Simulation summary

Formula, Symmetry, Method, ρ [g cm⁻³], Energy above the convex hull of competing phases [meV/atom], Cohesive energy (E_coh) [eV atom⁻¹]
IrAl5As4Te2, P42/mmc, r2SCAN, 5.02, 224, 3.84